First-principles data

When a lithium-on-aluminum substitution paired with a lithium-on-aluminum substitution (Li_Al–Li_Al) in wurtzite AlN is calculated with PBE0 (remark: the host may rearrange around Li_Al–Li_Al(0); Li_Al–Li_Al can rearrange into a lower defect), the pairing energy for Li_Al⁰ + Li_Al⁰ → (Li_Al-Li_Al)⁰ (> 0 is attractive) is 1.02 eV.
When the (101) surface of Bi1 In2 S4 (space group Imma, No. 74) (top layer In, then 4 S) is calculated with r²SCAN+rVV10, the work function Φ is 5.31 eV.